{"compound": "monoclinic SrCa3Al16O28", "space_group": "P2, #3", "method": "r²SCAN", "calculated band gap [eV]": 4.62}
{"compound": "orthorhombic Sr2Bi2O5", "space_group": "Pnma, #62", "method": "HSE", "calculated band gap [eV]": 3.26}
{"compound": "triclinic Mg3HfTaN5", "space_group": "P-1, #2", "method": "HSEsol", "calculated band gap [eV]": 1.79}
{"compound": "orthorhombic SrGa2As2O", "space_group": "Pmn21, #31", "method": "r2SCANh", "calculated band gap [eV]": 2.10}
{"compound": "LiSiBS4", "space_group": "I-4", "method": "HSE", "calculated band gap [eV]": 3.99}
{"compound": "orthorhombic CoRhSe3", "space_group": "Pna21, #33", "method": "HSE", "calculated band gap [eV]": 0.32}
{"compound": "tetragonal CsSr2LaNi8P8", "space_group": "P4/nmm, #129", "method": "GGA-PBEsol", "calculated band gap [eV]": 0.00}
{"compound": "monoclinic CaScB3O7", "space_group": "P21, #4", "method": "r²SCAN", "calculated band gap [eV]": 5.04}
{"compound": "orthorhombic PtGeS", "space_group": "Pca21, #29", "method": "r²SCAN", "calculated band gap [eV]": 1.04}
{"compound": "monoclinic NaLi2Ba4AgB4S12", "space_group": "P21, #4", "method": "r²SCAN", "calculated band gap [eV]": 2.89}
{"compound": "orthorhombic K2Hg2CdS4", "space_group": "Pbcn, #60", "method": "HSE", "calculated band gap [eV]": 2.97}
{"compound": "monoclinic Cs5Ta2Nb3O10F10", "space_group": "Cm, #8", "method": "an optimally tuned hybrid with spin-orbit coupling", "calculated band gap [eV]": 5.48}
{"compound": "monoclinic MoBO3", "space_group": "C2/c, #15", "method": "HSE", "calculated band gap [eV]": 2.69}
{"compound": "hexagonal Ba2CuAu", "space_group": "P63/mmc, #194", "method": "r²SCAN", "calculated band gap [eV]": 0.00}
{"compound": "BiV3O9", "space_group": "C2221", "method": "DD-r2SCANH with spin-orbit coupling", "calculated band gap [eV]": 4.59}
{"compound": "TlSr2LaHf2Zr2O12", "space_group": "P1", "method": "r²SCAN", "calculated band gap [eV]": 3.17}